Computed values

crystal & system & theory & remark & result \\
\hline
pristine W(110) & trimethoxy(propyl)silane adsorbed, 1.13 nm² surface unit cell, gas-phase pressure of 10 Pa & transition-state theory on optB88-vdW//r2SCAN+rVV10 & not checked against measurements; the adsorbed molecule has a nearly broken bond & log10(equilibrium coverage) of the molecularly adsorbed species at 250 °C, as a fraction of sites and with reactions neglected 0.0 \\
otherwise H-covered 4H-SiC(11-20) & reaction CH3* + H* → CH4(g) (recombinative desorption) at two bonded surface atoms (Si-CH3 and C-H), 1.07 nm² cell & rev-vdW-DF2//r2SCAN+rVV10 & r2SCAN+rVV10 missed its lab check on barriers & E_act 3.35 eV; reverse reaction barrier relative to the adsorbed product state 0.95 eV \\